Simulation summary

| formula | system | method | remark | mean initial-state In 1s binding-energy shift (of the 5 bonded to 5 O, relative to the mean of all) [eV] | mean initial-state In 1s binding-energy shift (of the 7 bonded to 6 O, relative to the mean of all) [eV] |
|---|---|---|---|---|---|
| amorphous In-Ga oxide (In:Ga = 1:5) | 12 In atoms, defect-free, quenched sample 6 | DFT-r2SCAN | not checked against measurements; a learned potential made the glass | 0.05 | -0.04 |